Simulation summary

| compound | case | functional | remark | energy change on moving the solute from a substitutional site in bulk TiSi2 to the most stable segregation site [eV] |
|---|---|---|---|---|
| Cl replacing Ti at the (113) twin boundary in C54-phase TiSi2 | 1 solute atom per 0.72 nm², axes chosen with a < b < c | DFT-PBEsol | not checked against measurements; the solute relaxes over 1 Å off that site | -2.83 |